Within WC, Cd substituting for In in φ-AgIn2 in I4/mcm (25% Cd) is found to have a density of states within about 0.4 eV of the Fermi level of 0.384 states/eV per atom. An Ag_i^{×} center in orthorhombic Ag3Sb in Pmmn, orthorhombic (32-atom supercell) was studied in DFT (PBE), where its density of states within about 0.4 eV of the Fermi level equals 0.257 states/eV per atom. A Br_S center (site 3 of 3) in trigonal WNbS3Se in P3m1, trigonal (dopant: Br, 8.33%) was studied in PBE+D3(BJ), where its density of states within about 0.4 eV of the Fermi level equals 0.314 states/eV per atom. Within MS2, an Al_Si center in tetragonal MnCaSi in P4/nmm, tetragonal (dopant: Al, 25%) is found to have a density of states within about 0.4 eV of the Fermi level of 0.596 states/eV per atom, a spin polarisation near the Fermi level of -25.59 %, a net spin moment of the cell of 9.507 μB and a largest spin moment on one atom of 2.379 μB. Within DFT (PBE), a N_C center in trigonal diniobium carbide in P-3m1, trigonal (dopant: N, 11.1%) is found to have a density of states within about 0.4 eV of the Fermi level of 0.459 states/eV per atom. A Ge_Sn^{×} center in tetragonal Pb2SnGe3 in I-4m2, tetragonal (30-atom supercell) was studied in r2SCAN+SOC (remark: doubtful), where its density of states within about 0.4 eV of the Fermi level equals 0.122 states/eV per atom. Within r2SCAN+D3(BJ)-ATM, a Nb_Hf center in FeB-type hafnium monosilicide in Pnma, orthorhombic (substitution level 1/16) is found to have a density of states within about 0.4 eV of the Fermi level of 0.267 states/eV per atom. Within r2SCAN+SOC, a Rb_Ba center in tetragonal PtBaSi3 in I4mm, tetragonal (substitution level 1/5) is found to have a density of states within about 0.4 eV of the Fermi level of 0.320 states/eV per atom. An In_Sn center (site 1 of 2) in triclinic Sn2Si4CGe5 in P1, triclinic (substitution level 1/4) was studied in WC, where its density of states within about 0.4 eV of the Fermi level equals 0.150 states/eV per atom. Within r2SCAN meta-GGA, a Se_Sb center (site 2 of 6) in rhombohedral Ga7AsSb6 in R3m, rhombohedral (dopant: Se, 16.7%) is found to have a density of states within about 0.4 eV of the Fermi level of 0.135 states/eV per atom. N substituting for C in Nb2CAs MAX phase in P63/mmc (1 in 8) was studied in DFT (PBEsol), where its density of states within about 0.4 eV of the Fermi level equals 0.368 states/eV per atom. Within r2SCAN meta-GGA, monoclinic NiPt3Si4 in Pm, monoclinic is found to have a density of states within about 0.4 eV of the Fermi level of 0.259 states/eV per atom.